Computed values

optB88-vdW//r2SCAN+rVV10 run on TiN(111), with a full layer of O in the places of the next N, and H on one O in three, bis(ethylcyclopentadienyl)ruthenium adsorbed on a full inhibitor layer of 3-hexyne (bound by hexyne + H* → C6H11*; 3.1 per nm²), less one molecule per cell,, 1.62 nm² cell (remark: not checked against measurements) finished: molecular adsorption energy (negative if bound) = -0.75 eV